Simulation summary

| crystal | system | method | remark | a_iso(³⁵Cl) [MHz] | anisotropic HFCC b for ³⁵Cl (A∥ = a_iso + 2b) [MHz] |
|---|---|---|---|---|---|
| 4H-silicon carbide | (Cl_{C} + Ti_{Si}) complex, 4H polytype, charge 0, spin 1/2, on the quasi-cubic site of C and the quasi-cubic site of Si, about Cs symmetry, nucleus: Cl with 2 Si at 2.22 to 2.24 Å and 1 Ti at 2.41 Å, part of the defect, 2.41 Å from the atom with the most spin | HSE06 | the ground state is unsure; the isotropic part lacks core polarization; in a test radical the isotropic part was over 25% off the all-electron value | -5.42 | -0.70 |